Computed values

Crystal & Symmetry & Case & Method & Remark & Result \\
\hline
Ga$_{2}$O$_{3}$ in the amorphous phase & - & Ga atom (bonded to 4 O; to 5 O without the defect; 2.11 Å from the defect) at an O vacancy holding one H (charge +1; as H on metal; the missing O was bonded to 3 Ga; nearest metals Ga at 1.7 Å, Ga at 1.9 Å, Ga at 2.1 Å, Ga at 3.3 Å and Ga at 3.4 Å) & r²SCAN & such values missed their lab check; a learned potential made the glass & ⁷¹Ga quadrupole coupling C_Q (eQV_zz/h) -27.5 MHz; EFG asymmetry parameter η 0.44 \\
monoclinic (P21/c) Hf0.5Zr0.5O2 with In on 6.25% of the cation sites and Ta on 6.25% of the cation sites & - & stress-free, one quasi-random Hf14Zr14In2Ta2O64 cell & GGA-PBEsol & not checked against measurements & relative energy with respect to the ferroelectric Pca2_1 phase -49.1 meV per formula unit \\
the aqueous cleavage of the Si-Ge bond of SiH(GeH3)(SiH3)-GeH3 (a cluster model of SiGe) by OH⁻ & - & 3 further explicit waters, etchant at 1 mol/L, direct path with no adduct & ωB97M-V/C-PCM//B3LYP-D4 & this method missed its lab check & G$_{rel}$ of the reactant complex (RC) at 25 °C, with the infinitely separated reactants set to zero 38.0 kJ mol⁻¹; Gibbs free energy of the first transition state (Si–O formation, Si–Ge cleavage and H transfer) relative to the separated reactants at 25 °C 64.5 kJ mol⁻¹; G(intermediate) − G(separated reactants) at 25 °C (bond broken, new group on the center) 16.8 kJ mol⁻¹; Gibbs free energy of the second transition state (H transfer) relative to the separated reactants at 25 °C 23.3 kJ mol⁻¹; G(product complex) − G(separated reactants) at 25 °C -44.3 kJ mol⁻¹ \\
beta-trisilicon tetranitride & P6$_{3}$/m, No. 176 & C replacing Si, charge -1, spin 1/2, about C1 symmetry, nucleus: Si with 4 N at 1.72 to 1.74 Å, 2.52 Å from the atom with the most spin & r2SCAN on HSE06 geometries & this charge is never the stable one & spin density integrated over the atom's Voronoi cell 0.034 electrons \\
an intermediate of the gas-phase protolysis Mo(CH2CHCH2)Cp(CO)2 + HCl → MoCpCl(CO)2 + CH3CHCH2 & - & singlet, whose only reacting bonds are the old Mo-C and the new H-C & ωB97M-V//ωB97X-D3(BJ) & not checked against measurements & relative enthalpy at 298 K (vs. separated reactants) 81.8 kJ mol⁻¹ \\
gas-phase dissociative electron attachment e⁻ + Ru(allyl)Br(CO)2 → Ru(allyl)(CO)2⁻ + Br & - & - & B2GP-PLYP-D3(BJ)//ωB97X-D3(BJ) & not checked against measurements & thermochemical reaction threshold ΔE(0 K) 0.50 eV \\
tetragonal (P42/nmc) Hf0.5Zr0.5O2 with Zn on 3.12% of the cation sites and compensating vacancies on 1.56% of the O sites & - & clamped to the polar phase's (001) plane at 0% biaxial strain, in its own lowest orientation, one quasi-random Zr16Hf15ZnO63 cell & r²SCAN & not checked against measurements; the tetragonal cell is distorted, and is tetragonal only on average & shortest edge length of the pseudo-cubic unit cell 5.049 angstrom; intermediate pseudo-cubic cell parameter 5.091 angstrom; maximum pseudocubic lattice parameter 5.260 angstrom \\
bare Ru(0001) surface & - & Cl atom (in Cl2Si; bonded to Si) of reacted SiH2Cl2 (split into Cl2Si (on Ru) and 2 × H (on Ru)), adsorption density 0.99 nm⁻² & RPBE ΔSCF on r2SCAN+rVV10 geometries & its lab check passed, but had no case like this; other products may be lower & Cl 2p3/2 core-electron binding energy (CEBE) from E$_{F}$ on a scale anchored to one measured line 198.91 eV \\
bare Cu(111) surface & - & N atom (bonded to N and 2 C, and to Cu of the surface) of intact adsorbed Me2NNH2, adsorption density 1.14 nm⁻² & RPBE ΔSCF on r2SCAN+rVV10 geometries & not checked against measurements; the hole is probably overscreened in this small cell & core-level N 1s binding-energy shift (relative to N bonded to N and 2 C in gaseous Me2NNH2, after adding the adsorbate-free surface's work function) 0.18 eV \\
pristine Mo(110) & - & reaction MoO2Cl2 → MoO2Cl* + Cl* at a full inhibitor layer of methanesulfonic acid (bound by MeSO3H → CH3SO3* + ½ H2; 5.9 per nm²), less one molecule per cell,, surface cell area 1.54 nm², p = 10 Pa & transition-state theory on r2SCAN+rVV10 & not checked against measurements; its electronic state is in doubt; the inhibitors move aside, over an unknown barrier; the reference layer relaxed to a lower form; with estimated vibrations & Arrhenius E$_{a}$ of the reaction from the adsorbed state at 400 °C 0.61 eV; log10 of the attempt frequency for reaction from the adsorbed state in s⁻¹ at 400 °C 13.2; log10 k$_{fwd}$ (k$_{fwd}$ in s⁻¹, adsorbed reactant) at 400 °C 8.6; decadic logarithm of the reverse reaction rate constant, k in s⁻¹, at 400 °C 12.6; log10 of the one-way (forward) rate per site in s⁻¹ at 400 °C, with no reverse reaction 3.7 \\
gas-phase dissociative ionization e⁻ + AlH(OMe) → AlH + OCH3⁺ (rearranged) + 2 e⁻ & - & - & r2SCAN-D4//ωB97X-D3(BJ) & not checked against measurements & thermochemical reaction threshold ΔE(0 K) 11.00 eV \\
4H-carborundum & P6$_{3}$mc, No. 186 & pair made of O at an interstitial site and H at an interstitial site, 4H polytype, charge -1, atom: C with 1 O at 1.41 Å and 3 Si at 1.85 to 1.86 Å, 1.4 Å from the defect & r2SCAN ΔSCF & such values missed their lab check & C 1s XPS chemical shift vs. the equivalent site in the defect-free crystal 0.63 eV; C 1s core-level shift with respect to the site-averaged pristine bulk value 0.65 eV; initial-state C 1s binding-energy shift with respect to the corresponding site in the pristine crystal 0.42 eV; ΔE$_{B}$(C 1s) due to final-state effects (vs. the same site in the pristine host) 0.21 eV \\
otherwise H-passivated GaN(0001) slab in which one Al replaces the nearest like top-layer atom not bonded to the reactive site & - & reaction CH3* + H* → CH4(g) (recombinative desorption) at two neighbouring top atoms (Ga-CH3 and Ga-H), H adatoms at 0.75 per surface atom, 1.05 nm² cell & r2SCAN+rVV10 & this method missed its lab check on barriers & activation energy 2.53 eV; reverse activation barrier measured from the adsorbed final state 0.50 eV \\
amorphous Al2O3 with 7.2 OH per nm² & - & Al atom (in C6H19AlN3; bonded to 3 N, and to O of the surface) of reacted Al(NMe2)3 (turned into C6H19AlN3 (with H from the slab, on Al and O)), coverage 0.90 per nm² & r2SCAN ΔSCF on r2SCAN+rVV10 geometries & its lab check passed, but had no case like this; one small patch, and a learned potential made the glass; the surface is metastable, as it has a lower form; other products may be lower & Al 2p3/2 BE shift from the substrate signal 0.06 eV; initial-state component of the Al 2p3/2 binding energy shift with respect to the substrate line 0.09 eV; final-state component of the Al 2p3/2 CLS (referenced to the substrate line) -0.03 eV \\
Ia-3 In$_{2}$O$_{3}$ with 9.5×10²⁰ Ta atoms/cm³ occupying 3.12% of the In positions & - & periodic supercell, dopant charge state q = 0, site next to 6 O, undoped r2SCAN cell parameters, site point group 2, SOC not included & TASK on r2SCAN geometries & not checked against measurements; another form is close in energy, and other methods may prefer it & change in energy with doping of the lowest level arising from valence band edge splitting -0.300 eV; spectral weight of the lowest sublevel of the split valence band edge 9 %; dopant-induced energy shift of the second-lowest-lying state split from the valence-band edge -0.060 eV; SW of the 2nd-lowest VBM sublevel 81 % \\
gas-phase abstraction pathway from TaF$_{5}$ + CH$_{3}$ to TaF$_{4}$ + CH$_{3}$F & - & - & ωB97M-V//ωB97X-D3(BJ) & this method missed its lab check on activation energies; strong spin-orbit coupling is left out & enthalpy of activation at 298 K (doublet pathway, from separated reactants) 149.4 kJ mol⁻¹ \\
amorphous In-Ga-Zn oxide (In:Ga:Zn = 2:1:1) & - & O atom (bonded to 2 In and 1 Ga; 1.67 Å from the defect) at interstitial H (charge -1; as a hydroxyl; nearest metals Ga at 2.5 Å, Ga at 2.6 Å, In at 2.7 Å, In at 2.7 Å and In at 2.8 Å) & LAK on r2SCAN geometries & such values missed their lab check; a learned potential made the glass; metals trap two of the electrons, and in HSE06 such forms are almost never as stable as charge +1; includes a lasting rearrangement of the glass & NQCC C_Q for ¹⁷O 4.08 MHz \\
the aqueous cleavage of the Si-N bond of Si(OH)3-NHSiH3 (a cluster model of silicon nitride) by HO2⁻ (keeping its O-O bond) & - & 3 further explicit waters, etchant at 1 mol/L, associative path & DLPNO-CCSD(T)/CBS//B3LYP-D4 plus ωB97M-V/SMD solvation & this method missed its lab check; ωB97M-V's Si-N barriers are far below those from measured etch rates & effective activation Gibbs energy at 25 °C (maximum rise above the lowest preceding minimum, reactants included) 52.4 kJ mol⁻¹; log10 k (Eyring, per bond, k in s⁻¹, 25 °C, 1 M etchant) 3.6 \\
gas-phase reaction Pt(CO)2 → Pt(CO) + CO & - & - & a collision-limit estimate on ωB97M(2)//PBE0-D3(BJ) & not checked against measurements & common logarithm of an upper bound on the high-pressure-limit rate constant in s⁻¹ at 200 °C -5.3; common logarithm of an upper bound on the high-pressure-limit rate constant in s⁻¹ at 300 °C -1.4; common logarithm of an upper bound on the high-pressure-limit rate constant in s⁻¹ at 400 °C 1.3 \\
acid dissociation [Hg(OH)(H$_{2}$O)$_{2}$]⁺ ⇌ [Hg(OH)$_{2}$(H$_{2}$O)] + H⁺ in water & - & - & LC-ωPBE-D3(BJ)/SMD//B3LYP-D4 with no outer waters and a literature proton hydration energy & the same calculation in ωB97M-V/SMD missed its lab check; the method's mean absolute error on like measurements is 4.1 log units & dissociation constant (pKa, 25 °C) -0.3 \\
the gas-phase reaction VEt4 + NH3 → VEt3(NH2) + C2H6 & - & - & ωB97M(2)//PBE0-D3(BJ) & not checked against measurements & reaction enthalpy at 298 K -114.5 kJ mol⁻¹ \\
wurtzite GaN with Be on 16.7% of the cation sites and Si on 16.7% of the cation sites & - & stress-free, one quasi-random Ga32Be8Si8N48 cell & r2SCAN+rVV10 & - & N effective coordination number 3.7; mean bond distance of N to its bonded neighbours 1.863 angstrom \\
an isolated pair of neutral Ti and Co atoms & - & lowest electronic state found, head-on collision, by centre-of-mass energy & scalar-relativistic r2SCAN & not checked against measurements & minimum interatomic separation R$_{min}$ in a collision at 300 eV 0.691 angstrom; minimum interatomic separation R$_{min}$ in a collision at 1000 eV 0.509 angstrom; minimum interatomic separation R$_{min}$ in a collision at 3000 eV 0.3448 angstrom \\
monoclinic hafnium zirconate (HfZrO$_{4}$) & Pc, No. 7 & Ga replacing Hf, polar orthorhombic phase, Hf and Zr in alternate (001) planes, charge -2, spin 1/2, about C1 symmetry, nucleus: O with 2 Zr at 2.06 to 2.16 Å and 1 Hf at 2.09 Å, 2.67 Å from the atom with the most spin & r2SCAN on HSE06 geometries & this charge is never the stable one; the sign means little, as η is near 1 & oxygen-17 quadrupole coupling constant (QCC) -1.34 MHz \\
2×1-reconstructed Si(100) with each dimer atom terminated by one H & - & reaction Si-H* + GaMe3 → Si-GaMe2* + CH4 (ligand exchange on a hydrogen-ended surface), surface cell area 1.18 nm² & RPBE//r2SCAN+rVV10 & not checked against measurements & activation energy from the adsorbed state 1.17 eV; transition-state energy relative to the separated reactants 1.45 eV; reverse activation barrier measured from the adsorbed final state 1.85 eV; overall energy barrier including desorption (largest rise from any state to a later one) 1.45 eV \\
gas-phase reaction MoO2Et2 → MoO2Et + Et & - & - & CCSD(T)//PBE0-D3(BJ) & - & bond dissociation enthalpy, ΔH_298 263.9 kJ mol⁻¹ \\
the reaction iPr-dad* → CH3CH(CH2)NCHCHNCH(CH3)CH3* + H* on Ni-terminated δ-Ni2Si(100) (axes b < a < c) & - & iPr-dad: 1,4-diisopropyl-1,4-diazabutadiene & harmonic transition-state theory on r2SCAN+rVV10//rev-vdW-DF2 & the same calculation in rev-vdW-DF2 missed its lab check on barriers & log10 k$_{f}$(200 °C) in s⁻¹ -1.0; log10 k$_{f}$(300 °C) in s⁻¹ 1.3; log10 k$_{f}$(400 °C) in s⁻¹ 2.9; base-10 logarithm of the per-site reverse rate constant in s⁻¹ at 300 °C and unit coverages 7.2; common logarithm of the reaction probability per molecule striking the surface from the gas at 300 °C 0.0 \\
gaseous Ti(NEtMe) & - & name: (ethylmethylamido)titanium & B2GP-PLYP-D3(BJ)//ωB97X-D3(BJ) & the doublet is spin-contaminated, so the true gap may differ much; a ground state's spin is unsure & E$_{elec}$(S = 1/2) − E$_{elec}$(S = 3/2) 0.32 eV \\
[Fe(C$_{3}$H$_{4}$N$_{2}$)$_{2}$(H$_{2}$O)$_{4}$]3+ in water & - & octahedral, sextet, ligand bound by 2 ring N, protonated at ring N ×2; ligand, in any protonation state: pyrazole & B3LYP-D4/C-PCM with no outer waters & - & maximum harmonic frequency ω$_{max}$ 3801 cm^-1 \\
gas-phase reaction BH2(OMe) → BH3 + HCHO & - & - & transition-state theory on ωB97M-V & not checked against measurements; the saddle lies below the separated products & log10[k∞(200 °C)/s⁻¹] -12.4; log10[k∞(300 °C)/s⁻¹] -7.8; log10[k∞(400 °C)/s⁻¹] -4.5 \\
zinc-blende AlP & F-43m & interstitial As, with the pure elements as reservoirs & r2SCAN with HSE06 band edges & a lower state may be missing; not checked against measurements & formation energy for E$_{F}$ in the middle of the band gap 3.95 eV; thermodynamically stable charge state at E$_{F}$ = E$_{VBM}$ + E$_{g}$/2 1 e \\
SiH3(NMe2) adsorbed on bare AlN(10-10) & - & molecular adsorbate, areal density 1.08 nm⁻² & ωB97M-V//r2SCAN+rVV10 & not checked against measurements; at best metastable, as a reacted form is lower in r2SCAN+rVV10 & adsorption energy, defined as E(adsorbate/surface) − E(surface) − E(free adsorbate) -2.18 eV \\